fluorite-type PtIn₂ / MS-PBEl (remark: doubtful) / DOS near E_F (about ±0.4 eV): 0.338 states/eV per atom
V₃Mo₃Al₂C₄ (vanadium molybdenum aluminum carbide) (P-3m1), same cell size and shape as Ta₃Mo₃Al₂C₄ / SOGGA / DOS near E_F (about ±0.4 eV): 0.741 states/eV per atom
Y₃PtAg₂ intermetallic (P4/mmm) / LDA / DOS near E_F (about ±0.4 eV): 0.746 states/eV per atom
NiSn₂ intermetallic (Fm-3m) / LDA (remark: doubtful) / DOS near E_F (about ±0.4 eV): 0.358 states/eV per atom